Computed values

Formula  Symmetry  Case  Functional  Remark  Result
La2YAlO6  Amm2  -  revPBE  -  directionally averaged hole effective mass (harmonic mean) 1.181 mₑ
cesium indium bismuth fluoride Cs2InBiF6  #225  -  r²SCAN  -  directionally averaged hole effective mass (harmonic mean) 0.341 mₑ
cubic cesium lead iodide  -  -  SCAN  -  directionally averaged hole effective mass (harmonic mean) 0.135 mₑ
sodium tantalum niobium oxide Na2TaNbO6  #123  -  PBEsol  doubtful  directionally averaged hole effective mass (harmonic mean) 1.652 mₑ
strontium lead titanium oxide SrPbTi2O6  #25  -  PBE  doubtful  directionally averaged hole effective mass (harmonic mean) 1.450 mₑ
W2Se3Te  -  sheet  PBE  doubtful: the k-points may have missed a band edge, or a crossing of bands  directionally averaged hole effective mass (harmonic mean) 0.465 mₑ
Al5NP4  #44  under uniaxial strain of +0.8% in the [010] direction  PBE+D3  -  directionally averaged hole effective mass (harmonic mean) 0.430 mₑ; energy difference ΔE with respect to the unstrained lattice 0.531 meV atom⁻¹; σ_uniaxial (tensile > 0) 1.155 GPa
mercuric sulfate  #216  4 GPa  PBE+SOC  -  directionally averaged hole effective mass (harmonic mean) 6.329 mₑ